Computed values

Mn5Ga3Ge2 (Cmcm)
functional: DFT (r2SCAN)
ρ_calc: 6.84 g/cm3
decomposition energy ΔEd (compound minus competing phases): 86 meV per atom
atomization energy per atom: 3.36 eV per atom
electronic DOS g(EF): 0.63 per eV per atom

SnS2 (R-3m)
functional: r2SCAN+rVV10
ρ_calc: 4.38 g/cm3
decomposition energy ΔEd (compound minus competing phases): -86 meV per atom
atomization energy per atom: 3.73 eV per atom
measured: SnS2 (P-3m1): density 4.5 g/cm³ (288 to 298 K), cohesive energy 3.49 eV per atom (heats of formation)

Ti4NbTe8 (C2/m)
functional: r2SCAN+rVV10
ρ_calc: 6.39 g/cm3
decomposition energy ΔEd (compound minus competing phases): 28 meV per atom
atomization energy per atom: 4.35 eV per atom
electronic DOS g(EF): 0.38 per eV per atom

MnCo2Ga3 (P4/mmm)
functional: DFT (r2SCAN)
ρ_calc: 8.52 g/cm3
decomposition energy ΔEd (compound minus competing phases): 51 meV per atom
atomization energy per atom: 3.71 eV per atom
electronic DOS g(EF): 0.44 per eV per atom

Pd3CuH2 (Cmmm)
functional: DFT (r2SCAN)
ρ_calc: 10.25 g/cm3
decomposition energy ΔEd (compound minus competing phases): 52 meV per atom
atomization energy per atom: 3.54 eV per atom
electronic DOS g(EF): 0.28 per eV per atom

hexagonal antiperovskite Ba3SbN
functional: r2SCAN+rVV10
ρ_calc: 5.59 g/cm3
decomposition energy ΔEd (compound minus competing phases): -138 meV per atom
atomization energy per atom: 3.99 eV per atom

antiperovskite Co3CuN
functional: DFT (r2SCAN)
ρ_calc: 8.19 g/cm3
decomposition energy ΔEd (compound minus competing phases): 51 meV per atom
atomization energy per atom: 4.52 eV per atom
electronic DOS g(EF): 0.34 per eV per atom

Bi2Ge2S5 (P-3m1)
functional: r2SCAN+D4
ρ_calc: 5.65 g/cm3
decomposition energy ΔEd (compound minus competing phases): 90 meV per atom

PrMnO4 (I4_1/amd)
functional: DFT (r2SCAN)
ρ_calc: 4.94 g/cm3
decomposition energy ΔEd (compound minus competing phases): -42 meV per atom

Ta (Im-3m)
functional: DFT (r2SCAN)
ρ_calc: 16.65 g/cm3
atomization energy per atom: 7.96 eV per atom
electronic DOS g(EF): 1.226 per eV per atom
measured: density 16.6 g/cm³ (cubic), cohesive energy 8.1 eV per atom (bcc)

La2Co2O3Te2 (I4/mmm)
functional: DFT (r2SCAN)
ρ_calc: 6.76 g/cm3
decomposition energy ΔEd (compound minus competing phases): 136 meV per atom
atomization energy per atom: 5.37 eV per atom

BaNi3V2O8(OH)2 (R-3m)
functional: r2SCAN+U
ρ_calc: 4.60 g/cm3
decomposition energy ΔEd (compound minus competing phases): -14 meV per atom

Sr2Ru3O8 (C2/m)
functional: DFT (r2SCAN)
ρ_calc: 5.60 g/cm3
decomposition energy ΔEd (compound minus competing phases): 39 meV per atom
atomization energy per atom: 5.29 eV per atom

half-Heusler LiMgP (F-43m)
functional: DFT (r2SCAN)
ρ_calc: 1.92 g/cm3
decomposition energy ΔEd (compound minus competing phases): -89 meV per atom
atomization energy per atom: 3.13 eV per atom

Hf4C3Sb (P6_3/mmc)
functional: DFT (r2SCAN)
ρ_calc: 12.20 g/cm3
decomposition energy ΔEd (compound minus competing phases): 6 meV per atom
atomization energy per atom: 7.32 eV per atom
electronic DOS g(EF): 0.22 per eV per atom

Mg3ZnS4 (P-43m)
functional: DFT (r2SCAN)
ρ_calc: 2.53 g/cm3
decomposition energy ΔEd (compound minus competing phases): 35 meV per atom
atomization energy per atom: 3.77 eV per atom